First-principles data

## LiMgN (F-43m), (110) facet, film thickness 8.8 Å
DFT-LDA results
electron affinity: 3.0 eV

## La3Pd2Au3 (Cmcm), (110) facet, film thickness 7.7 Å
WC results
density of states within about 0.2 eV of the Fermi level: 0.665 states/eV per atom

## Ga6AlN7 (Cm), neutral N interstitial, 28-atom cell
DFT (PBEsol) results
net spin moment of the cell: 1 μB
largest spin moment on one atom: 0.338 μB

## MgRhCuSn (F-43m), (110) facet, film thickness 6.7 Å
BEEF-vdW results
remark: doubtful
density of states within about 0.2 eV of the Fermi level: 0.490 states/eV per atom

## Co4Ni (I4/m)
MEAM (force field) results
shear modulus (Hill average): 85.19 GPa
Young's modulus (Hill average): 223.8 GPa
elastic constant C11: 302.6 GPa
elastic constant C12: 148.5 GPa
elastic constant C13: 152.3 GPa
elastic constant C33: 287.6 GPa

## chalcopyrite AgGaS2, aluminum substituting for silver, substituted fraction x = 1/8
r2SCAN+D3(BJ)-ATM results
computed widest gap near the Fermi level: 1.162 eV
computed gap between filled and empty levels: 0.000 eV
measured: undoped AgGaS2 (I-42d): band gap = 2.73 eV

## Cs2NH5 (Cm)
DFT (PBEsol) results
remark: without LO-TO splitting
highest zone-center phonon frequency: 3197 cm⁻¹

## Zr5TaSi4 (P4/m), neutral hydrogen in an interstitial position, 30 atoms/cell
mBEEF results
density of states within about 0.4 eV of the Fermi level: 0.531 states/eV per atom

## infinite-layer CaCuO2, magnesium substituting for copper, with 12.5% magnesium
PBEsol+D3(BJ) results
density of states within about 0.4 eV of the Fermi level: 0.165 states/eV per atom

## Mn2Rh3Sb (P-3m1), (11-20) facet, film thickness 8.7 Å
HSE06 hybrid DFT results
density of states within about 0.2 eV of the Fermi level: 0.311 states/eV per atom
spin polarisation near the Fermi level: -5.92 %
largest spin moment on one atom: 4.432 μB

## NbRh (P2/m), platinum substituting for rhodium (site 2 of 2), substituted fraction x = 1/12
HSE06 hybrid DFT results
substitution energy: -0.6 eV

## Sc3Ir2CoSn3 (P-62m), titanium substituting for scandium, substituted fraction x = 1/9
HSE06 hybrid DFT results
density of states within about 0.4 eV of the Fermi level: 0.216 states/eV per atom
spin polarisation near the Fermi level: -7.07 %
net spin moment of the cell: 1.646 μB
largest spin moment on one atom: 1.158 μB